Simulation summary

transition-state theory on optB88-vdW//r²SCAN+rVV10 predicts that H2 adsorbed on amorphous SiO2 with 4.1 OH/nm², functionalized by O-H* + WF6 → O-WF5* + HF (lateral cell area: 1.45 nm²) (remark: not checked against measurements; one patch of a glass that a learned potential made; the reference surface relaxed to a lower form; the slab has a lower form) has a log10 of the rate constant of molecular desorption in s⁻¹ (150 °C) of 12.7, a log10 of the rate constant of molecular desorption in s⁻¹ (250 °C) of 12.7, a log10 of the rate constant of molecular desorption in s⁻¹ (350 °C) of 12.7 and a log10 of the rate constant of molecular desorption in s⁻¹ (450 °C) of 12.6.

transition-state theory on ωB97M-V//r²SCAN+rVV10 predicts that a full inhibitor layer of 1,3-diisopropylimidazol-2-ylidene (bound by IiPr → IiPr*) on a-Al2O3 slab with 7.2 surface OH per nm² (lateral cell area 1.11 nm², 0.9 molecules per square nanometre) (remark: r2SCAN+rVV10 missed its lab check on layers' densities and losses; one more molecule would fit; one patch of a glass that a learned potential made; the slab has a lower form) has a log10 of the rate constant of molecular desorption in s⁻¹ (150 °C) of -4.2, a log10 of the rate constant of molecular desorption in s⁻¹ (250 °C) of 0.3, a log10 of the rate constant of molecular desorption in s⁻¹ (350 °C) of 3.3 and a log10 of the rate constant of molecular desorption in s⁻¹ (450 °C) of 5.4.